Simulation summary

C6H6AgBF4N4 in Pc, No. 7 was studied in r²SCAN+rVV10, where its pressure derivative of the band gap equals -210 meV/GPa, its calculated band-gap deformation potential dE_g/d ln V equals 3.16 eV, its calculated direct-gap volume deformation potential a_V equals 3.13 eV and its bulk modulus (K) equals 15.0 GPa.

Within r²SCAN shifted to the HSE06 gap + SOC, RbLaPo2 in R-3m, No. 166 is found to have a calculated absorption onset relative to the band gap of 0.73 eV, a threshold energy for direct absorption of 10 per micrometer of 2.14 eV, an α_dir(589 nm) of 8.1 per μm and a η_max of an ideal 0.5 μm thick solar cell (direct transitions only) of 12.8 %.

Within DFT-r2SCAN, YSc4Mg in P4/mmm is found to have a μ_Y of -0.48 μB.

Within DFT-r2SCAN, MgCo6SbAs3 in P-6m2, No. 187 is found to have a maximum sphere-projected spin moment of 1.18 μB.

Sc2Ni3Ga5 in Cmc21 was studied in DFT-r2SCAN, where its Ga 4p PDOS per atom integrated over occupied states equals 2.3 and its band center ε_4p − E_F of occupied Ga states equals -3.41 eV.

Within DFT-r2SCAN, RbAg5Se3 in P4/nbm is found to have an Ag–Se nearest-neighbor distance of 2.67 Å and a Rb–Se nearest-neighbor distance of 3.61 Å.

LaTi6O12 in Cm was studied in r²SCAN+U, where its DOS effective mass m_d* of the conduction band equals 4.0 m_e, its effective density of states in the conduction band at 300 K equals 2e+20 per cm³, its ΔE to next CB (same spin) equals 0.00 eV, its E_CBM(opposite spin) − E_CBM equals 0.14 eV, its effective mass (holes) equals 11 m_e and its hole DOS mass m_dh equals 9.3 m_e.

CaAu6Al3 in P1, No. 1 was studied in DFT-r2SCAN, where its atomic volume equals 19.2 Å^3/atom.

Within r²SCAN shifted to the HSE06 gap, KCdBO3 in P63/mmc, No. 194 is found to have a threshold energy for direct absorption of 1 per micrometer of 5.14 eV, a calculated absorption onset relative to the band gap of 1.12 eV, a threshold energy for direct absorption of 10 per micrometer of 6.01 eV, an α_dir(589 nm) of 0.00 per μm and a η_max of an ideal 0.5 μm thick solar cell (direct transitions only) of 0.0 %.

Within DFT-r2SCAN, Na2AgPdF6 in P1, No. 1 is found to have an electron effective mass m* of 2.40 m_e.

SrCu5P2 in Immm, No. 71 was studied in DFT-r2SCAN, where its Cu 3d PDOS per atom integrated over occupied states equals 9.7, its band center ε_3d − E_F of occupied Cu states equals -3.32 eV, its P 3p PDOS per atom integrated over occupied states equals 4.4 and its band center ε_3p − E_F of occupied P states equals -4.30 eV.

Within DFT-r2SCAN, NiGaAl in Pnma, No. 62 is found to have a mean atoms-in-molecules (AIM) charge on Ni of -1.56 e, a mean atoms-in-molecules (AIM) charge on Ga of -0.14 e and a mean atoms-in-molecules (AIM) charge on Al of 1.70 e.